[r2SCAN meta-GGA] Co1 Cu1 Ti2 (Fm3̄m, No. 225): average Bader charge of Ti = 1.28 e, average Bader charge of Co = -1.37 e, average Bader charge of Cu = -1.20 e
[r2SCAN meta-GGA] Ba7IrAu3 (Cm): average Bader charge of Ba = 0.97 e, average Bader charge of Ir = -2.09 e, average Bader charge of Au = -1.56 e
[r2SCAN meta-GGA] Sr2Ca2IrO6 (C2): average Bader charge of Sr = 1.58 e, average Bader charge of Ca = 1.54 e, average Bader charge of Ir = 1.59 e, average Bader charge of O = -1.31 e
[r2SCAN+rVV10] Ba1 O10 (P4/mmm, No. 123): average Bader charge of Ba = 1.72 e, average Bader charge of O = -0.17 e